{"compound": "single adatom of Cu on Al(111) with one quarter of its top-layer sites taken by W", "method": "transition-state theory on r2SCAN+rVV10", "remark": "not checked against measurements; the adatom is metastable, as it's lower once it enters or rearranges the surface; the added element's arrangement is assumed", "rate per path of hopping in the easiest direction (25 °C) [s⁻¹]": 640000, "rate per path of hopping in the easiest direction (100 °C) [s⁻¹]": 1.3e+07, "rate per path of hopping in the easiest direction (250 °C) [s⁻¹]": 3.9e+08, "rate per path of hopping in the easiest direction (400 °C) [s⁻¹]": 2.6e+09}